At the PBEsol level, Cu3PdLa4 (space group No. 25) shows an average volume per atom of 24.0 Å^3/atom.
According to r2SCAN, MoRu7 (space group P-6m2) has an average volume per atom of 13.7 Å^3/atom.
According to r2SCAN+rVV10, Ru2TaSc (space group No. 225) has an average volume per atom of 15.7 Å^3/atom.
At the r2SCAN level, VTa2C2 (space group No. 166) shows an average volume per atom of 11.9 Å^3/atom.